Simulation summary

Compound  Space group  Case  Method  Remark  Result
bare rutile TiO2(110)  -  ordered monolayer of the thiol C18H38S (R-SH → RS* + H*, R = octadecyl, H* on a surface anion), 2.61 molecules per nm², 1 per cell  rev-vdW-DF2  this kind of calculation missed its lab check; sensitive to the slab's thickness; such changes were mostly too negative  work function shift ΔΦ on coating (vacuum-level step, excluding band bending) -0.73 eV
silanol-terminated SiO₂ (α-cristobalite, (101) face) with 4.9 single ≡Si–OH sites per nm²  -  Hf atom (in Cl2HHfO2; bonded to 2 O and 2 Cl, and to 2 O of the surface) of the adsorbed product of the step O-HfCl3* + H2O2 → O-HfCl2(OOH)* + HCl (earlier: HfCl4 binds at O-H and loses Cl as HCl), coverage 0.61 per nm²  r2SCAN ΔSCF on r2SCAN+rVV10 geometries  its lab check passed, but had no case like this; its calibration, in a metal, may not carry over; the product may have lower forms; less sure for a transition metal in a compound  Hf 4f7/2 XPS binding energy referred to the vacuum level of the surface before adsorption and calibrated to a single measured peak 23.23 eV
neutral He atom interacting with a neutral Nb atom in vacuum  -  lowest electronic state found, head-on collision, by centre-of-mass energy  scalar-relativistic LDA  not checked against measurements  distance of closest approach r0 at E = 1000 eV 0.259 Å; distance of closest approach r0 at E = 3000 eV 0.146 Å
a-InGaZnO₄ (cooling rate 270 K/ps)  -  In atom (bonded to 6 O; 3.98 Å from the defect) at an O vacancy (charge +2; the missing O was bonded to 2 In and 2 Zn; nearest metals In at 2.2 Å, In at 2.4 Å, Zn at 2.7 Å, Zn at 2.9 Å and Zn at 3.1 Å)  r2SCAN meta-GGA  not checked against measurements; a learned potential made the glass; without the cell's charged background, about 0.2 eV higher per unit of positive charge; with the core hole its sign may differ  initial-state In 1s core-level binding energy shift relative to the In average in the defect-free film 0.30 eV; In 1s binding energy shift in the initial-state approximation, relative to the same atom without the defect -0.21 eV
HfZrO4  Cmmm  C on O's site, on the 4g site with 1 Hf + 2 Zr neighbours at a mean 2.10 Å, in the growth that favours it most, with chemical potentials relative to the elements of 0 eV for C and -4.62 eV for O  r2SCAN with HSE06 band edges  the host itself is unstable; the chemical potentials are unsure; not checked against measurements  formation energy at the VBM for charge state -2 10.23 eV; defect formation enthalpy with the Fermi energy at midgap 4.22 eV
[Al(NCO)]⁺ → [NCO]⁺ + Al (gas phase)  -  -  ωB97M-V//ωB97X-D3(BJ)  not checked against measurements  ΔE_diss(0 K) 7.82 eV
Ru in place of one Mo atom in the top plane of the Mo(100) surface  -  -  rev-vdW-DF2  -  height of the ruthenium atom over the uppermost atoms of the pristine surface -0.12 Å; off-centre displacement of the ruthenium atom 0.25 Å; nearest Ru–Mo separation 2.60 Å; q_Bader(Ru) -0.67 e; Δr_max (host atoms) 0.27 Å
neutral Si atom interacting with a neutral Xe atom in vacuum  -  lowest electronic state found, head-on collision, by centre-of-mass energy  scalar-relativistic ωB97M-V  not checked against measurements  distance of closest approach r0 at E = 1000 eV 0.565 Å; distance of closest approach r0 at E = 3000 eV 0.3782 Å
transition state of the gas-phase ligand exchange Mo(CH2CHCH2)Cp(CO)2 + Zn(C2H5)2 → Mo(C2H5)Cp(CO)2 + Zn(CH2CHCH2)(C2H5)  -  singlet path, step 2 of 2  ωB97X-D3(BJ)  -  zinc–carbon distance for the bond that the reaction forms 2.03 Å; Mayer bond order of the new Zn–C bond made by the reaction 0.90
thermal ALD of Ni2Si on Ni-terminated δ-Ni2Si(100) (axes b < a < c) from Ni(dmap)2, then Si2Cl6, then H2  -  doses: 10 Pa for 2 s then 100 Pa for 10 s then 100 Pa for 10 s, with 5 s purges, dmap: 1-dimethylamino-2-propoxide  a mean-field microkinetic model on RPBE//rev-vdW-DF2 (worse than guessing on published processes)  this model missed its lab check; growth from the precursor alone may be false; the model has no sink for the precursor's carbon, so any that stays limits growth; some by-products' volatility is assumed; no growth of Ni2Si; that may be false, as this functional puts deposition too far uphill  net growth per cycle (GPC) of Ni at 100 °C 0.00 atoms/nm²; net growth per cycle (GPC) of Si at 100 °C 0.00 atoms/nm²
interstitial H in a stack of amorphous Al₂O₃ sandwiched between W(110) electrodes, with an excess of 6.2 O per nm²  -  1.2 Å from the electrode's outer plane at interface 1, 8.8×10¹³ per cm²  r2SCAN meta-GGA  one site in one model; not checked against measurements  formation energy with the electron reservoir at the electrode Fermi level and H₂ molecules as the atomic reservoir -0.58 eV
gas-phase dissociative ionization e⁻ + SnMe(CF3) → Sn(CF3)⁺ + CH3 + 2 e⁻  -  -  B2GP-PLYP-D3(BJ)//ωB97X-D3(BJ)  not checked against measurements  reaction threshold energy from thermochemistry at 0 K 10.06 eV
dissociative ionization of gaseous CdF₂ into CdF + F⁺ + 2 e⁻ by electron impact  -  -  B2GP-PLYP-D3(BJ)//ωB97X-D3(BJ)  not checked against measurements  reaction threshold energy from thermochemistry at 0 K 21.74 eV
bare TiN(100) vs. a-SiO₂, σ(OH) = 4.1 nm⁻²  -  initial uptake of HfCl4 after the inhibitor ethanol (100 Pa; a layer with a one-molecule gap in each cell wherever it stays), precursor at 10 Pa  transition-state theory on rev-vdW-DF2//r2SCAN+rVV10 (no better than guessing on published processes)  this method missed its lab check on sticking probabilities; first steps on ideal surfaces, not a film's selectivity; one patch of a glass that a learned potential made; the slab has a lower form; this approach missed its lab check on selectivity; uptake on TiN(100) is rough  lg of the uptake rate on TiN(100) relative to that on SiO₂, at 150 °C -4.0; lg of the uptake rate on TiN(100) relative to that on SiO₂, at 250 °C -3.7; lg of the uptake rate on TiN(100) relative to that on SiO₂, at 350 °C -3.2
adsorbed W(C₂H₅)F on W(110)  -  -  rev-vdW-DF2  -  r(W–F) within the adsorbate 1.90 Å
parallel bilayer of WSi2N4 on MoSi2N4 in AbBcBbA BcCaCcB stacking  -  sites lettered from the bottom, anions in capitals, strained to a common lattice  DFT-LDA  not checked against measurements  d_int (distance between the layers' facing atomic planes) 2.999 Å; ΔV (top vacuum − bottom vacuum) 138.7 mV; in-plane rigid-layer mode frequency 15.5 1/cm; rigid-layer breathing mode frequency 25.7 1/cm